Simulation summary

formula	symmetry	case	method	result
ordered W$_{0.75}$Mo$_{0.25}$	#10	uniaxial [100] strain of +0.75%	PBE	DOS near E$_F$ (about ±0.2 eV) 0.490 states/eV per atom
CrNi$_3$	#166	(0001) in-plane biaxial strain of -3.6%, no out-of-plane cell relaxation	PBEsol	DOS near E$_F$ (about ±0.2 eV) 1.427 states/eV per atom; mean magnitude of the group velocity on the Fermi surface 2.585 10⁵ m/s; spin polarisation near the Fermi level -22.04 %; largest on-site spin moment 0.317 μ_B